1. wurtzite GaN (P63mc), B on Ga's site next to interstitial Be, charge 0, C1 but nearly Cs symmetry: DFT-r2SCAN length of the shortest B–N bond at the defect center 1.434 Å, average Be–N bond length over 2 bonds to the defect Be 1.646 Å, total spin magnetic moment 0 Bohr magnetons